Calculated properties

Task: estimate the GGA-PBEsol result for Fe2Pt2PdMn2Ni in C2/m, monoclinic.
Answer: density of states within about 0.2 eV of the Fermi energy 1.062 states/eV per atom, spin polarization near the Fermi level -31.04 %, Voigt–Reuss–Hill shear modulus 83.03 GPa, Young's modulus (Voigt–Reuss–Hill average) 214.8 GPa, maximum local spin moment 3.245 μB and νH 0.294

Task: estimate the r²SCAN result for purple plague (AuAl2) in Fm-3m (+1% uniaxial strain along [110]).
Answer: density of states within about 0.2 eV of the Fermi energy 0.294 states/eV per atom, mean Fermi speed 11.18 10⁵ m/s, strain energy 0.554 meV/atom and uniaxial stress (tension positive) 1.075 GPa

Q: What does GGA-PBEsol give for MnIrCoSn in F-43m (-1% uniaxial strain along [110])?
A: The density of states within about 0.2 eV of the Fermi energy is 0.271 states/eV per atom, the mean Fermi speed is 6.029 10⁵ m/s, the spin polarization near the Fermi level is 88.14 %, the maximum local spin moment is 3.403 μB, the strain energy is 0.844 meV/atom and the uniaxial stress (tension positive) is -1.870 GPa.

Task: estimate the r²SCAN result for Hf5ZrS3 in R3, rhombohedral.
Answer: density of states within about 0.2 eV of the Fermi energy 0.275 states/eV per atom, Voigt–Reuss–Hill shear modulus 64.89 GPa, Young's modulus (Voigt–Reuss–Hill average) 168.1 GPa, C11 213.8 GPa, C12 91.13 GPa and C13 100.7 GPa

Task: estimate the WC result for SrPtPb in P-6m2, hexagonal.
Answer: density of states within about 0.2 eV of the Fermi energy 0.542 states/eV per atom and mean Fermi speed 6.239 10⁵ m/s

Task: estimate the r²SCAN result for NbMnFe in Imma, orthorhombic (uniaxial [100] strain of +2%).
Answer: density of states within about 0.2 eV of the Fermi energy 1.221 states/eV per atom, strain energy 4.509 meV/atom and uniaxial stress (tension positive) 5.764 GPa

Task: estimate the HSEsol result for Cr6InP in Pm-3, cubic (keeping the Cr6AlP lattice).
Answer: density of states within about 0.2 eV of the Fermi energy 0.501 states/eV per atom, Voigt–Reuss–Hill shear modulus 143.9 GPa, Young's modulus (Voigt–Reuss–Hill average) 376.1 GPa, C11 529.3 GPa, C12 222.7 GPa and C44 137.9 GPa

Q: What does r2SCAN-L give for Pb4Se5S in C2/m, monoclinic?
A: The density of states within about 0.2 eV of the Fermi energy is 0.358 states/eV per atom.

Task: estimate the TM result for La4RuAg3 in Pmm2, orthorhombic.
Answer: density of states within about 0.2 eV of the Fermi energy 0.852 states/eV per atom

Q: What does HISS give for W2Pt4Ni3 in C2/m, monoclinic (+2.4% [100] uniaxial strain, lateral dimensions fixed)?
A: The density of states within about 0.2 eV of the Fermi energy is 0.338 states/eV per atom.

Task: estimate the HSE result for AlAuB4 in P6/mmm, hexagonal (keeping the MgAuB4 lattice).
Answer: density of states within about 0.2 eV of the Fermi energy 0.101 states/eV per atom

Q: What does r²SCAN give for YCoC in P4_2/mmc, tetragonal?
A: The density of states within about 0.2 eV of the Fermi energy is 0.452 states/eV per atom, the spin polarization near the Fermi level is -20.46 %, the Voigt–Reuss–Hill shear modulus is 66.38 GPa, the Young's modulus (Voigt–Reuss–Hill average) is 169.6 GPa, the C11 is 283.9 GPa and the C12 is 57.61 GPa.